Computed values

| compound | space group | method | surface formation energy [J m-2] |
|---|---|---|---|
| Sc3AlC4 (1 0 0) | #71 | DFT-r2SCAN | 2.07 |